Computed values

| Crystal | Space group | Functional | Result |
|---|---|---|---|
| A15 Mo3Si | Pm-3n | r²SCAN | nearest-neighbour Mo–Mo distance 2.44 Å; minimum Mo–Si interatomic distance 2.73 Å |
| C15 Cr2Nb | - | r²SCAN | nearest-neighbour Cr–Cr distance 2.44 Å; minimum Nb–Cr interatomic distance 2.87 Å |
| Ba3MnS6U | No. 167 | r²SCAN+rVV10 | minimum Mn–S interatomic distance 2.59 Å; minimum U–S interatomic distance 2.72 Å; minimum Ba–S interatomic distance 3.14 Å |
| AsNaZn | No. 129 | r²SCAN | minimum Zn–As interatomic distance 2.58 Å; minimum Na–As interatomic distance 3.04 Å |
| Ta2Te | No. 129 | r²SCAN+rVV10 | nearest-neighbour Ta–Ta distance 2.88 Å; minimum Ta–Te interatomic distance 2.88 Å |
| BMg | No. 166 | r²SCAN+rVV10 | nearest-neighbour B–B distance 1.80 Å; minimum Mg–B interatomic distance 2.45 Å |
| CCuFKO3 | No. 26 | r²SCAN | minimum C–O interatomic distance 1.26 Å; minimum Cu–O interatomic distance 1.91 Å; minimum Cu–F interatomic distance 1.99 Å; minimum K–O interatomic distance 2.70 Å |
| MgS4Sb2 | No. 12 | r²SCAN+rVV10 | minimum Sb–S interatomic distance 2.47 Å; minimum Mg–S interatomic distance 2.58 Å |
| F7NbSn | No. 11 | r²SCAN+rVV10 | minimum Nb–F interatomic distance 1.87 Å; minimum Sn–F interatomic distance 2.19 Å |
| AgCNO | No. 11 | r²SCAN+rVV10 | minimum C–O interatomic distance 1.19 Å; minimum C–N interatomic distance 1.20 Å; minimum Ag–N interatomic distance 2.12 Å |
| Nowotny–Juza LiPZn | - | r²SCAN | minimum Li–P interatomic distance 2.47 Å; minimum Zn–P interatomic distance 2.47 Å |
| BiGeInO5 | No. 15 | r²SCAN | minimum Ge–O interatomic distance 1.75 Å; minimum In–O interatomic distance 2.03 Å; minimum Bi–O interatomic distance 2.11 Å |
| Ge3Se2Te | No. 156 | r²SCAN+rVV10 | minimum Ge–Se interatomic distance 2.65 Å; minimum Ge–Te interatomic distance 2.78 Å |
| FeGaO6Ru | No. 163 | r²SCAN+U | minimum Ru–O interatomic distance 1.91 Å; minimum Ga–O interatomic distance 1.96 Å; minimum Fe–O interatomic distance 2.04 Å |
| BiF8Sb | No. 11 | r²SCAN+rVV10 | minimum Sb–F interatomic distance 1.86 Å; minimum Bi–F interatomic distance 2.21 Å |
| O7Pb3Ti2 | No. 139 | r²SCAN | minimum Ti–O interatomic distance 1.94 Å; minimum Pb–O interatomic distance 2.57 Å |
| h-BN | - | r²SCAN+rVV10 | minimum B–N interatomic distance 1.44 Å |
| WO3 | Pbcn | r²SCAN | minimum W–O interatomic distance 1.76 Å |
| TiVO4 | Pmn21 | r²SCAN+U | minimum V–O interatomic distance 1.73 Å; minimum Ti–O interatomic distance 1.90 Å |
| Ba2O16Ti7 | No. 148 | r²SCAN | minimum Ti–O interatomic distance 1.92 Å; minimum Ba–O interatomic distance 2.60 Å |
| AsCuO4Tl | No. 15 | r²SCAN | minimum As–O interatomic distance 1.66 Å; minimum Cu–O interatomic distance 1.91 Å; minimum Tl–O interatomic distance 2.56 Å |
| ThCr2Si2-type As2BaRh2 | - | r²SCAN | minimum Rh–As interatomic distance 2.45 Å; minimum Ba–As interatomic distance 3.43 Å |
| β-AgVO3 | Cm | r²SCAN | minimum V–O interatomic distance 1.66 Å; minimum Ag–O interatomic distance 2.24 Å |
| Pd2As | P-62m | r²SCAN | minimum Pd–As interatomic distance 2.48 Å |
| N2NaTa | No. 166 | r²SCAN | minimum Ta–N interatomic distance 2.10 Å; minimum Na–N interatomic distance 2.50 Å |
| D022 Al3Nb | - | r²SCAN | nearest-neighbour Al–Al distance 2.71 Å; minimum Nb–Al interatomic distance 2.71 Å |
| BaGa4O7 | No. 176 | r²SCAN | minimum Ga–O interatomic distance 1.85 Å; minimum Ba–O interatomic distance 2.83 Å |
| La4O7Rh | No. 12 | r²SCAN | minimum Rh–O interatomic distance 1.99 Å; minimum La–O interatomic distance 2.31 Å |
| CuH2O6Se2 | No. 14 | r²SCAN+rVV10 | minimum H–O interatomic distance 1.00 Å; minimum Se–O interatomic distance 1.68 Å; minimum Cu–O interatomic distance 1.95 Å |
| C2Hf3N | No. 71 | r²SCAN | minimum Hf–C interatomic distance 2.29 Å; minimum Hf–N interatomic distance 2.30 Å |
| Ag2FeKO8V2 | No. 147 | r²SCAN+U | minimum V–O interatomic distance 1.65 Å; minimum Fe–O interatomic distance 2.01 Å; minimum Ag–O interatomic distance 2.32 Å; minimum K–O interatomic distance 2.96 Å |
| andradite (Ca3Fe2O12Si3) | - | r²SCAN+U | minimum Si–O interatomic distance 1.65 Å; minimum Fe–O interatomic distance 2.03 Å; minimum Ca–O interatomic distance 2.36 Å |